When the H2O/2OH defect from one additional water molecule in reduced-density a-InGaZnO4 (5.53 g/cm³) is calculated with DFT-r2SCAN (remark: a learned potential made the glass; not checked against measurements, and a related check on crystals missed), the standard deviation over sites beside voids of the energy as two hydroxyls minus that as the intact molecule is 0.29 eV.